Calculated properties

[HISS] N1 O1 Sc2 in C2/c, (001) surface plane, slab thickness = 6.7 Å: density of states within about 0.2 eV of the Fermi level = 0.275 states/eV per atom
[DFT-PBEsol] Au4 Ca1 In2 Mg1 in R-3m, (11-20) surface plane, slab thickness = 11.9 Å: density of states within about 0.2 eV of the Fermi level = 0.347 states/eV per atom
[HSE03] In1 Zn1 Zr2, slab cut parallel to the (100) plane, approximately 11 Å in thickness, {110}-oriented in the parent tetragonal frame, gallium in place of the outermost indium: density of states within about 0.2 eV of the Fermi level = 0.832 states/eV per atom
[DFT-PBEsol] Ta10Nb3 in P-1, (010) surface, 16.2 Å film: density of states within about 0.2 eV of the Fermi level = 1.301 states/eV per atom
[DFT-PBEsol] Co1 Ni4 Pt4 in I4/mmm, (100) surface plane, slab thickness = 15.8 Å: density of states within about 0.2 eV of the Fermi level = 1.506 states/eV per atom, spin polarisation near the Fermi level = -61.11 %, largest spin moment on one atom = 2.019 μB
[MVS] CoCr2Te4, (001) film, about 12 Å thick (on the ordered crystal's own axes): density of states within about 0.2 eV of the Fermi level = 0.473 states/eV per atom, spin polarisation near the Fermi level = 44.38 %, largest spin moment on one atom = 3.678 μB
[DFT-HSE06] B20 PdAl, (110) surface plane, slab thickness = 3.4 Å (remark: doubtful): density of states within about 0.2 eV of the Fermi level = 0.477 states/eV per atom
[DFT-HSE06] P1 Sc1 Zr2 in Cmcm: density of states within about 0.2 eV of the Fermi level = 0.674 states/eV per atom